ScBN2 [Cm], +2% equibiaxial strain in (001)
functional: DFT-PBE
remark: doubtful
hole conductivity effective mass (directional harmonic mean): 0.936 m_e

brucite (MgH2O2), +6.75% [0001]/[1-100] shear strain
functional: GW (G0W0@PBE)
calculated direct band gap: 7.410 eV